Simulation summary

Compound, Theory, Remark, Result
MoS2/GaS vdW heterojunction, HSE06 with r2SCAN's spin-orbit shift, -, computed band gap Eg of GaS 3.30 eV; computed band gap Eg of MoS2 2.07 eV
SnS2/HfS2 vdW heterojunction, HSE06 with r2SCAN's spin-orbit shift, -, computed band gap Eg of HfS2 2.01 eV; computed band gap Eg of SnS2 2.46 eV
BiBrTe/PtTeSe vdW heterojunction, HSE06 with r2SCAN's spin-orbit shift, -, computed band gap Eg of PtTeSe 1.13 eV; computed band gap Eg of BiBrTe 1.41 eV
MgBr2/In2Se3-down vdW heterojunction, HSE06 with r2SCAN's spin-orbit shift, -, computed band gap Eg of In2Se3-down 1.50 eV; computed band gap Eg of MgBr2 5.90 eV
WTeS/MoSSe vdW heterojunction, HSE06 with r2SCAN's spin-orbit shift, -, computed band gap Eg of MoSSe 1.94 eV; computed band gap Eg of WTeS 1.65 eV
ZrSe2/Mo0.5W0.5S2 vdW heterojunction, HSE06 with r2SCAN's spin-orbit shift, -, computed band gap Eg of Mo0.5W0.5S2 2.05 eV; computed band gap Eg of ZrSe2 1.08 eV
CH on PtS2, HSE06 with r2SCAN's spin-orbit shift, -, computed band gap Eg of PtS2 2.62 eV; computed band gap Eg of CH 4.32 eV
PbO/phosphorene vdW heterojunction, HSE06 with r2SCAN's spin-orbit shift, -, computed band gap Eg of phosphorene 1.55 eV; computed band gap Eg of PbO 3.56 eV
PtTeS/PtSSe vdW heterojunction, HSE06 with r2SCAN's spin-orbit shift, -, computed band gap Eg of PtSSe 2.11 eV; computed band gap Eg of PtTeS 1.23 eV
Sb2Te3/SnS vdW heterojunction, HSE06 with r2SCAN's spin-orbit shift, -, computed band gap Eg of SnS 2.13 eV; computed band gap Eg of Sb2Te3 0.718 eV
WSTe/InSe vdW heterojunction, HSE06 with r2SCAN's spin-orbit shift, -, computed band gap Eg of InSe 2.39 eV; computed band gap Eg of WSTe 1.65 eV
ScOBr/Mo0.25W0.75Se2 vdW heterojunction, HSE06 with r2SCAN's spin-orbit shift, -, computed band gap Eg of Mo0.25W0.75Se2 1.74 eV; computed band gap Eg of ScOBr 4.83 eV
Bi2Te3/HfNBr vdW heterojunction, HSE06 with r2SCAN's spin-orbit shift, -, computed band gap Eg of HfNBr 2.97 eV
CH on Bi2Se3, HSE06 with r2SCAN's spin-orbit shift, "unreliable, as it has next to no gap", computed band gap Eg of Bi2Se3 0.915 eV; computed band gap Eg of CH 4.32 eV
InOBr on HfNI, HSE06 with r2SCAN's spin-orbit shift, -, computed band gap Eg of HfNI 1.37 eV; computed band gap Eg of InOBr 3.65 eV
PtTeS on Mo0.5W0.5Se2, HSE06 with r2SCAN's spin-orbit shift, "unreliable, as it has next to no gap", computed band gap Eg of Mo0.5W0.5Se2 1.76 eV; computed band gap Eg of PtTeS 1.23 eV
MoSi2N4 on SnSb2Te4, HSE06 with r2SCAN's spin-orbit shift, -, computed band gap Eg of SnSb2Te4 0.585 eV; computed band gap Eg of MoSi2N4 2.40 eV
CH/SnSe2 vdW heterojunction, HSE06 with r2SCAN's spin-orbit shift, "unreliable, as it has next to no gap", computed band gap Eg of SnSe2 1.45 eV; computed band gap Eg of CH 4.32 eV
BiOCl/ZrNI vdW heterojunction, HSE06 with r2SCAN's spin-orbit shift, -, computed band gap Eg of ZrNI 1.17 eV; computed band gap Eg of BiOCl 3.51 eV
PtS2/Mo0.75W0.25Te2 vdW heterojunction, HSE06 with r2SCAN's spin-orbit shift, -, computed band gap Eg of Mo0.75W0.25Te2 1.33 eV; computed band gap Eg of PtS2 2.62 eV
ZrSe2 on MoSeTe, HSE06 with r2SCAN's spin-orbit shift, "unreliable, as it has next to no gap", computed band gap Eg of MoSeTe 1.59 eV; computed band gap Eg of ZrSe2 1.08 eV
Mo0.25W0.75Se2/MoSe2 vdW heterojunction, HSE06 with r2SCAN's spin-orbit shift, -, computed band gap Eg of MoSe2 1.79 eV; computed band gap Eg of Mo0.25W0.75Se2 1.74 eV
PtTeS/BiClTe vdW heterojunction, HSE06 with r2SCAN's spin-orbit shift, -, computed band gap Eg of BiClTe 1.54 eV; computed band gap Eg of PtTeS 1.23 eV
HfNI/MoTeSe vdW heterojunction, HSE06 with r2SCAN's spin-orbit shift, -, computed band gap Eg of MoTeSe 1.59 eV; computed band gap Eg of HfNI 1.37 eV
Bi2Te3/HfSSe vdW heterojunction, HSE06 with r2SCAN's spin-orbit shift, -, computed band gap Eg of HfSSe 1.41 eV
SnS/PtS2 vdW heterojunction, HSE06 with r2SCAN's spin-orbit shift, -, computed band gap Eg of PtS2 2.62 eV; computed band gap Eg of SnS 2.13 eV
WSi2N4/PbI2 vdW heterojunction, HSE06 with r2SCAN's spin-orbit shift, -, computed band gap Eg of PbI2 2.54 eV; computed band gap Eg of WSi2N4 2.73 eV
ZrSe3/GaSe vdW heterojunction, HSE06 with r2SCAN's spin-orbit shift, -, computed band gap Eg of GaSe 2.98 eV; computed band gap Eg of ZrSe3 1.22 eV
MoSTe/MoTeSe vdW heterojunction, HSE06 with r2SCAN's spin-orbit shift, -, computed band gap Eg of MoTeSe 1.59 eV; computed band gap Eg of MoSTe 1.49 eV
PtSeS/PdS2 vdW heterojunction, HSE06 with r2SCAN's spin-orbit shift, -, computed band gap Eg of PdS2 2.21 eV; computed band gap Eg of PtSeS 2.11 eV
CaFI on HfS2, HSE06 with r2SCAN's spin-orbit shift, -, computed band gap Eg of HfS2 2.01 eV; computed band gap Eg of CaFI 5.25 eV
PtSe2/ZrSeS vdW heterojunction, HSE06 with r2SCAN's spin-orbit shift, -, computed band gap Eg of ZrSeS 1.38 eV; computed band gap Eg of PtSe2 1.74 eV